With r2SCAN meta-GGA, we obtain for ZrZn2In (space group P4/mmm) a density of 7.72 g/cm³, a formation energy with respect to competing phases of -5 meV per atom, a cohesive energy (E_coh) of 3.12 eV/atom and an electronic DOS g(E_F) of 0.33 per eV per atom. With r2SCAN+rVV10, we obtain for AgIn2PSe2 (space group No. 119) a density of 5.42 g/cm³, a formation energy with respect to competing phases of 16 meV per atom and a cohesive energy (E_coh) of 3.34 eV/atom. With r2SCAN meta-GGA, we obtain for MgGa2GeN4 (space group No. 31) a density of 5.26 g/cm³, a formation energy with respect to competing phases of 4 meV per atom and a cohesive energy (E_coh) of 4.49 eV/atom. With r2SCAN meta-GGA, we obtain for Mn3Fe2Si3 (space group No. 224) a density of 7.05 g/cm³, a formation energy with respect to competing phases of 163 meV per atom, a cohesive energy (E_coh) of 4.33 eV/atom and an electronic DOS g(E_F) of 0.86 per eV per atom.